Calculated properties

Cl6Cu2In (space group C2/c, monoclinic) / r²SCAN+U+rVV10 / ⟨q_Bader⟩(Cu) 0.80 e / ⟨q_Bader⟩(In) 1.74 e / ⟨q_Bader⟩(Cl) -0.56 e
alpha-Ca(BH4)2 (space group Fddd) / r²SCAN / energy above the hull (EAH) 0.0 meV atom⁻¹ / cohesive energy per atom 3.42 eV per atom / theoretical density 1.11 g cm⁻³ [experiment: Ca(BH4)2 (phase not stated): density = 1.069 g/cm³]
ScMn6Ge6 (space group Immm) / r²SCAN / electronic DOS at the Fermi energy 0.40 per eV per atom
C26H20N2O8 (space group P-1, triclinic) / r²SCAN+rVV10 / incompressibility 16 GPa
GaP2S3Sc6 (space group C2/m, monoclinic) / r²SCAN / reflectance (λ = 450 nm) 32 % / reflectance (λ = 550 nm) 37 % / reflectance (λ = 633 nm) 39 % / reflectance (λ = 650 nm) 40 %
AgAu4 (space group I4/m, tetragonal) / r²SCAN / interband imaginary permittivity ε″ at 3 eV 7.0 / interband imaginary permittivity ε″ at 5 eV 4.4
Rb2CuCr4O14·2H2O (space group P-1, triclinic) / r²SCAN+U / energy above the hull (EAH) 6 meV atom⁻¹ / theoretical density 3.06 g cm⁻³
Np4S10U (space group I4/m, tetragonal) / r²SCAN / electron band mass 7.60 m_0
Ge3In6Ir5La7 (space group P-6, hexagonal) / r²SCAN / La 5d partial density of states at the Fermi level per eV per La atom 0.74 / La 4f partial density of states at the Fermi level per eV per La atom 0.10 / Ir 5d partial density of states at the Fermi level per eV per Ir atom 0.67 / In 5s partial density of states at the Fermi level per eV per In atom 0.024 / In 5p partial density of states at the Fermi level per eV per In atom 0.63 / Ge 4s partial density of states at the Fermi level per eV per Ge atom 0.040
MgPdSn (space group F-43m, cubic) / r²SCAN / interband imaginary permittivity ε″ at 3 eV 3.3 / interband imaginary permittivity ε″ at 5 eV 5.2
B2LaNi8Sr (space group P6/mmm, hexagonal) / r²SCAN / dip position in the reflection spectrum 740 nm / dip reflectance 55 %
W2Mn3Co (space group R-3m) / r²SCAN / DOS(EF) (with SOC) 0.80 per eV per atom / cohesive energy with SOC 4.82 eV per atom
Cl6PaSc (space group C2/m, monoclinic) / r²SCAN+rVV10 / electron band mass 0.86 m_0
Cl4CsMnNa (space group P21/m, monoclinic) / r²SCAN+U+rVV10 shifted to the HSE06 gap / nb(589 nm) 1.65 / refractive index at 589 nm in a direction 6° from the a axis 1.66 / refractive index (589 nm, nearly ⊥ ab plane) 1.67
CaGe3Rh (space group I4mm, tetragonal) / r²SCAN / ⟨q_Bader⟩(Ca) 1.43 e / ⟨q_Bader⟩(Rh) -0.94 e / ⟨q_Bader⟩(Ge) -0.16 e
IrNiSi2Y (space group I-4m2, tetragonal) / r²SCAN / 3p orbital population per Si atom (occupied states) 3.0 / EF-referenced center of mass of the occupied Si 3p partial DOS -4.23 eV
Ge2MgPt (space group Cmcm, orthorhombic) / r²SCAN / Pt 5d partial density of states at the Fermi level per eV per Pt atom 0.20 / Ge 4s partial density of states at the Fermi level per eV per Ge atom 0.10 / Ge 4p partial density of states at the Fermi level per eV per Ge atom 0.23
Cs2Se4Te (space group C2/m, monoclinic) / r²SCAN+rVV10 / electron band mass 0.55 m_0
YInF6 (space group Fm-3m) / r²SCAN shifted to the HSE06 gap / direct absorption edge (α = 10 μm⁻¹) 9.03 eV / direct absorption coefficient at 589 nm 0.00 per μm / theoretical maximum power conversion efficiency of a 0.5 μm thick solar cell from direct absorption 0.0 %
Ag2Ba3Mg (space group P4/mmm, tetragonal) / r²SCAN / incompressibility 22 GPa
Mo2V (space group I4/mmm, tetragonal) / r²SCAN / plasma frequency 7.12 eV / Fermi velocity vF (rms) 7.70 ×10⁵ m/s / product of electrical resistivity ρ and carrier mean free path λ 8.08 ×10⁻¹⁶ Ω m² / minimum unscreened plasma frequency 6.89 eV / ωp,max 7.23 eV / resistivity–mean free path product along the best axis 7.89 ×10⁻¹⁶ Ω m²
YMnGaO5 (space group Pbam) / r²SCAN+U / effective density of states in the valence band at room temperature 3.1e+20 cm^-3 / E(VB) − E(VB−1) in the spin channel of the valence-band maximum 0.00 eV / splitting between the highest spin-up and highest spin-down valence states 0.06 eV
Au6GaGe (space group P-1, triclinic) / r²SCAN / ratio of absorption cross-section to particle volume for a small sphere suspended in water at wavelengths of 400 to 700 nm 15 μm²/μm³ / ratio of absorption cross-section to particle volume for a small sphere suspended in water at wavelengths of 700 to 1350 nm 3.7 μm²/μm³
Si19Te8 (space group R3c) / r²SCAN / 3p orbital population per Si atom (occupied states) 2.7 / 5s orbital population per Te atom (occupied states) 1.8 / normalized first moment of the occupied Te 5s projected density of states about the VBM -10.76 eV / 5p orbital population per Te atom (occupied states) 4.2 / normalized first moment of the occupied Te 5p projected density of states about the VBM -2.36 eV
CmHCl2 (space group R3m, rhombohedral) / r²SCAN+rVV10 / largest on-site spin moment (sphere-integrated) 6.25 μB
C6H6BrNO (space group P21/c, monoclinic) / r²SCAN+rVV10 / energy above the hull (EAH) 400 meV atom⁻¹ / cohesive energy per atom 4.68 eV per atom / theoretical density 2.03 g cm⁻³
LaTiAs2 (space group R-3m) / r²SCAN / EFG tensor eigenvalue Vzz for La -0.07 ×10²¹ V/m² / quadrupole asymmetry parameter for lanthanum 0.00 / La quadrupolar coupling constant CQ (absolute value) 0.365 MHz / highest-frequency La NQR line 0.078 MHz / EFG tensor eigenvalue Vzz for Ti -1.21 ×10²¹ V/m² / quadrupole asymmetry parameter for titanium 0.00
Ca2LaY (space group P4mm) / r²SCAN / 5d orbital population per La atom (occupied states) 2.6 / EF-referenced center of mass of the occupied La 5d partial DOS -0.82 eV / 4f orbital population per La atom (occupied states) 0.1 / EF-referenced center of mass of the occupied La 4f partial DOS -0.56 eV / 4d orbital population per Y atom (occupied states) 2.0 / EF-referenced center of mass of the occupied Y 4d partial DOS -0.77 eV
Cl6In3Pu (space group P21/c, monoclinic) / r²SCAN+U / formation enthalpy -1.54 eV per atom
Cl5Cs12O3 (space group P-62m, hexagonal) / r²SCAN+rVV10 / average volume of cesium atoms by Bader partitioning 40.7 Å³ / average volume of oxygen atoms by Bader partitioning 20.4 Å³ / average volume of chlorine atoms by Bader partitioning 37.7 Å³
Ta2NbIn (space group P4/mmm) / r²SCAN / interband imaginary permittivity ε″ at 3 eV 21 / interband imaginary permittivity ε″ at 5 eV 14
Pd2Ti3Zn2 (space group R-3m, rhombohedral) / r²SCAN / Zn quadrupolar coupling constant CQ (absolute value) 6.99 MHz / highest-frequency Zn NQR line 2.10 MHz